{"compound": "amorphous InGaZnO4 (cooled at 3 K/ps)", "system": "O atom (bonded to 2 In and 1 Ga; 2.90 Å from the defect) at interstitial H (charge -1; as H on metal; nearest metals In at 1.9 Å, Zn at 1.9 Å, Zn at 2.5 Å, In at 3.2 Å and In at 3.3 Å)", "method": "HSE06 on r²SCAN geometries", "remark": "such values missed their lab check; a learned potential made the glass; usually not the lowest form at this charge; includes a lasting rearrangement of the glass", "¹⁷O quadrupole coupling constant (C_Q) [MHz]": 4.09}